Simulation summary

intermetallic KBaHgBi (space group F-43m, #216) / HSE06 hybrid DFT / computed Eg^dir 1.309 eV / hole effective mass (harmonic mean over directions) 0.394 m₀
TiPbAs2O8 (space group P-3, #147), lattice fixed to that of BaTiAs2O8 / r2SCAN meta-GGA / computed Eg^dir 3.341 eV
Nb2AuCuAg4Te8 (space group I-4m2, #119), P = 3 GPa / r2SCAN meta-GGA / computed Eg^dir 1.337 eV
RbCs3OI2 (space group Immm, #71) / r²SCAN+rVV10 / computed Eg^dir 1.164 eV